According to r2SCAN+rVV10, La2Al2Se [No. 166] has a plasma frequency of 2.60 eV, a rms Fermi velocity of 3.84 ×10⁵ m/s, a resistivity times mean free path of 30.7 ×10⁻¹⁶ Ω m², a lowest plasma frequency of 2.56 eV, a highest plasma frequency of 2.68 eV and a resistivity times mean free path along best axis of 30.3 ×10⁻¹⁶ Ω m².

At the r2SCAN+rVV10 level, C13H9ClN2O2S [P-1] shows an electrons per atom (filled shells, N 2p) of 3.6, a band centre from the valence band top (filled shells, N 2p) of -4.81 eV, an electrons per atom (filled shells, S 3p) of 1.6, a band centre from the valence band top (filled shells, S 3p) of -7.59 eV, an electrons per atom (filled shells, Cl 3p) of 5.1 and a band centre from the valence band top (filled shells, Cl 3p) of -3.17 eV.

According to r2SCAN, ScSn3 [No. 63] has a reflectance (450 nm) of 62 %, a reflectance (550 nm) of 65 %, a reflectance (633 nm) of 69 % and a reflectance (650 nm) of 68 %.

At the r2SCAN level, FrSi(P2O7)F [No. 4] shows a mean Bader charge (Fr) of 0.95 e, a mean Bader charge (Si) of 3.39 e, a mean Bader charge (P) of 3.90 e, a mean Bader charge (O) of -1.61 e and a mean Bader charge (F) of -0.88 e.

At the HSE06 level, Ni5Pd4Pt [No. 123] shows a calculated band gap of 0.00 eV.

At the r2SCAN level, HoNi4As2 [P42/mnm] (remark: metallic, and in good metals electrons carry most of the heat) shows an electronic thermal conductivity by Wiedemann Franz at 300 K of 19 W/(m K), a bulk over shear modulus of 2.34, a longitudinal sound speed of 5.20 km/s, a transverse sound speed of 2.71 km/s, a mean sound speed of 3.04 km/s, a Debye temperature of 377 K and a minimum lattice thermal conductivity of 1.0 W/(m K).

According to r2SCAN, YPd2Au8 [No. 12] has a states at the Fermi level of 0.37 per eV per atom.

According to r2SCAN, SrAg2Ga [No. 194] has an interband ε2 (3 eV) of 3.2 and an interband ε2 (5 eV) of 3.5.